Simulation summary

We ran PBEsol on Ag2HSeI (P21/m, monoclinic) (remark: without LO-TO splitting) and found that its top zone-centre optical mode is 2229 cm^-1.
We ran optB88-vdW on In2GaP3 (I-4m2) and found that its theoretical min. direct gap is 0.499 eV.
We ran LDA on Sr2ScSbO6 (I4/m, tetragonal) (remark: doubtful: it includes the strain energy of another functional's geometry) and found that its enthalpy of formation is -3.08 eV/atom.
When La4Al2O (I4/mmm, tetragonal) is calculated with SevenNet-0 (machine-learned potential), the lowest zone-center optical phonon frequency (negative if imaginary) is -84.16 cm^-1.
When ordered Mg0.25Cd0.5Zn0.25O (Pm, monoclinic) is calculated with PBEsol, the directional harmonic mean hole mass ⟨1/mh*⟩⁻¹ is 0.395 m_0, the GH is 27.07 GPa, the Young's modulus (Voigt–Reuss–Hill average) is 75.39 GPa, the Hill-averaged Poisson ratio is 0.392, the longitudinal sound speed in the polycrystalline material is 5.184 km s⁻¹ and the polycrystalline transverse sound velocity is 2.181 km s⁻¹.
When NaLi3Zr2Se6 (C2) is calculated with r²SCAN, the cell volume per atom is 21.6 A^3/atom.
We ran Stillinger-Weber (force field) on Cd6S5Se (P3m1, trigonal) and found that its GH is 39.60 GPa, its Young's modulus (Voigt–Reuss–Hill average) is 97.31 GPa, its C11 is 114.6 GPa, its C12 is 34.52 GPa, its C13 is 30.10 GPa and its C33 is 119.1 GPa.
We ran LDA on ordered Hg0.75Zn0.25S0.25Te0.75 (Amm2, orthorhombic) and found that its max. Γ phonon freq. (computed cell) is 235.1 cm^-1.
When ScPt3Al2 (P4/mmm, tetragonal) is calculated with PET-MAD-S 1.6 (machine-learned potential) (remark: without LO-TO splitting), the top zone-centre optical mode is 324 cm^-1.
We ran PBEsol on K2AgSbO4 (I-4, tetragonal) (-2% biaxial strain in the (001) plane) and found that its E(ε) − E(0) is 2.372 meV atom⁻¹ and its mean in-plane stress σ∥ (positive = tensile) is -0.877 GPa.
When HfCoNiSi3 (R3m, rhombohedral) (+1% biaxial strain in the (0001) plane) is calculated with r²SCAN, the strain perpendicular to the (0001) plane is -0.878 %.
We ran r2SCAN+rVV10 on RbGeP (R3m) and found that its directional harmonic mean hole mass ⟨1/mh*⟩⁻¹ is 0.313 m_0.
We ran SCAN on HfNbNi (Ima2, orthorhombic) (remark: doubtful: it includes the strain energy of another functional's geometry) and found that its enthalpy of formation is -0.30 eV/atom.
We ran r²SCAN on B4AlN2As3 (R3m, rhombohedral) and found that its density is 4.598 g/cm^3, its mean nearest-neighbour distance is 1.807 Å, its unit-cell parameter a is 3.216 Å, its c-axis lattice parameter is 39.07 Å and its avg. 1NN shell distance (B site) is 1.920 Å.
When Pb3Sn3Se2Te4 (C2/m, monoclinic) is calculated with SevenNet-0 (machine-learned potential), the GH is 19.46 GPa, the Young's modulus (Voigt–Reuss–Hill average) is 50.02 GPa, the Hill-averaged Poisson ratio is 0.285, the longitudinal sound speed in the polycrystalline material is 3.034 km s⁻¹, the polycrystalline transverse sound velocity is 1.663 km s⁻¹ and the ΘD (elastic) is 173.2 K.
We ran HSE06 on La2Fe2Si2C (C2/m, monoclinic) and found that its enthalpy of formation is -0.24 eV/atom.